Simulation summary

Compound; Symmetry; Method; Result
AlFe; P2_1/m, monoclinic; r2SCAN; "mean Bader charge (Fe) -1.25 e; mean Bader charge (Al) 1.25 e"
CLa4S3; P2/c, monoclinic; r2SCAN; "mean Bader charge (La) 1.64 e; mean Bader charge (C) -2.11 e; mean Bader charge (S) -1.48 e"
AuPdZr2; P4/mmm, tetragonal; r2SCAN; "mean Bader charge (Zr) 1.35 e; mean Bader charge (Pd) -1.16 e; mean Bader charge (Au) -1.53 e"
C21H13N3O2; P-1; r2SCAN+rVV10; "mean Bader charge (C) 0.21 e; mean Bader charge (H) 0.07 e; mean Bader charge (O) -1.19 e; mean Bader charge (N) -1.00 e"